DFT results

Li2O (Fm-3m), +1.6% biaxial strain in the (110) plane
functional: r²SCAN-L
remark: doubtful: the result may have an error that comes from the set-up or the analysis
average of the two in-plane principal stresses (tension taken as positive): 3.993 GPa

hexagonal ScAgGa (P-6m2, No. 187), ε_[1-100] = +1.5%, uniaxial
functional: DFT-LDA
lowest ω_opt(Γ) (< 0 if imaginary): 92.96 cm^-1